With r2SCAN on r2SCAN+rVV10 geometries, we obtain for a free-standing (1̄11) slab of monoclinic (P21/c) HfO₂ with 6 cation layers (bare, doped with 2 N for O and 1 O vacancy per 44 Å² cell, dopants in the second cation layer) (remark: not checked against measurements) a solution energy (taking up NH3 and giving off H2O) of 3.171 eV per N and a change on doping in the vacuum-level step (face near the dopants minus far face) of 0.33 eV.

Calculations on a Pca2_1 Hf₀.₅Zr₀.₅O₂ (100) slab in vacuum (6 cation layers) (polar axis c, Hf and Zr in alternate planes, 1×2 cell, bare, doped with 2 N for O and 1 O vacancy per 51 Å² cell, dopants in the outermost cation layer at the face with the lower vacuum level before doping) with LDA on r2SCAN+rVV10 geometries (remark: not checked against measurements; the doped film is only metastable) yield a solution energy (taking up NH3 and giving off H2O) of 2.788 eV per N and a change on doping in the vacuum-level step (face with the higher vacuum level before doping minus face with the lower vacuum level before doping) of -0.10 eV.

Calculations on a free-standing (1̄11) slab of monoclinic (P21/c) ZrO₂ with 6 cation layers (bare, doped with 2 N for O and 1 O vacancy per 44 Å² cell, dopants in the middle layers) with r2SCAN+rVV10 (remark: not checked against measurements) yield a solution energy (taking up NH3 and giving off H2O) of 3.262 eV per N and a magnitude of the change on doping in the vacuum-level step of 0.24 eV.